First-principles data

crystal, symmetry, case, theory, reflectance at 589 nm [%], refractive index at 589 nm, extinction coefficient at 589 nm, refractive index at 193 nm, extinction coefficient at 193 nm
galena (PbS), "Fm-3m, cubic", "Tl at the Pb position (TlPb), sublattice concentration 1/16", r2SCAN, 41.06, 4.464, 0.664, 0.875, 1.654